First-principles data

At the RPBE level, a (01-12)-oriented surface of Ga2Hf5N3 (gallium hafnium nitride) (R-3m, rhombohedral) shows a ΔE_H (RPBE) of -0.561 eV.

At the DFT-HSE06 level, Ga2TiO5 (Pnnm) shows a calculated bandgap of 5.2 eV.

According to DFT-r2SCAN, Ca2FeIr5B2 (P4/mbm) has an E_f of -0.5 eV/atom.

At the DFT-r2SCAN level, α-Y2Si2O7 shows an E_f of -3.5 eV/atom.

According to r²SCANh, Cd3Se2S (Cc) has a volume of 28 Å³ per atom.

At the r²SCANh level, La17TmBi6O36 (lanthanum thulium bismuth oxide) (P1, triclinic) shows a crystallographic density Dx of 6.76 g/cm3 and an energy above the convex hull of competing phases of 71 meV atom⁻¹.

At the r²SCAN+rVV10 level, a neutral Cd vacancy in KCd2Sb2 (P4/nmm) shows a change in total cell magnetization due to one vacancy of 0.00 Bohr magnetons.

At the RPBE level, the (102) surface of ZnGa2SiAs4 (I-42m) (remark: relaxed again to a volume 8% larger than its try's) shows a ΔE_H (RPBE) of -0.11 eV.

At the r²SCAN+rVV10 level, Tl2SnAs2O6 (P-3m1, trigonal) shows a K0 of 52 GPa.

At the DFT-r2SCAN level, KNbWO6 (potassium niobium tungsten oxide) (Ima2, orthorhombic) shows a magnetization M of 0.0 μB/atom.

According to DFT-HSE06, Mg2SeS (P3m1, trigonal) has a calculated min. direct gap of 3.90 eV and a calculated SOC-corrected band gap of 3.77 eV.

At the DFT-r2SCAN level, a neutral Cd vacancy defect in CuCd2InS4 (copper cadmium indium sulfide) (I-42m, tetragonal) (cadmium-rich environment) shows a formation energy E_f of 2.5 eV.